First-principles data

Formula  Symmetry  Case  Functional  Directionally averaged lattice contribution to the thermal conductivity at 300 K (MLFF + BTE) [W/m-K]  Directionally averaged lattice thermal conductivity κ_L of the isotopically pure crystal at 300 K from the phonon BTE with an ML potential [W/m-K]  Phonon ⟨Γ/ω⟩ at 300 K (MLIP, BTE) [%]  off-diagonal share of the lattice thermal conductivity at 300 K in an MLIP-based BTE calculation [%]  Γ_4ph/Γ_total of heat-carrying modes (300 K, BTE, ML potential) [%]  Cutoff MFP giving half of the total lattice thermal conductivity at 300 K by the BTE with a machine-learned force field [nm]
Li2Zn2Mo3N6 (lithium zinc molybdenum nitride)  P6_3/mmc  temperature: 300  Boltzmann equation in PET-MAD, on a structure that the potential relaxed and DFT didn't  23.56  28.57  0.6  1  7  28.4